Simulation summary

At the LDA level, C10H10O4S2 (P-1) (remark: doubtful: it includes the strain energy of another functional's geometry) shows a formation energy of -0.4 eV/atom.